According to HSEsol, orthorhombic Mg₅Zr₂Ta₂ (space group Immm) has a calculated band gap of 0.00 eV.

At the HSE06 level, hexagonal Ti₄SiC₂S (space group P6̄m2) shows a calculated band gap of 0.00 eV.